Computed values

compound & case & method & remark & result \\
\hline
reactant complex (RC) for the insertion reaction MoCl5 + GeH2 → Mo(GeH2Cl)Cl4 in the gas phase & spin multiplicity 2 & ωB97M-V//ωB97X-D3(BJ) & not checked against measurements & 298 K enthalpy referenced to the isolated reactants -117.7 kJ/mol \\
clean (111) surface of copper & one impact of a neutral 25 eV Ne atom, 0° off-normal, 0 K slab, initial line of flight 0.71 and 1.90 Å from two Cu atoms of the top layer, depth z positive into the slab from the outermost host atom & r2SCAN molecular dynamics & the pseudopotentials make the closest collision's repulsion too low; one trajectory, not a mean & E_kin,slab(t = 114.7 fs) 4.27 eV; E_kin,slab(t = 533.2 fs) 3.42 eV \\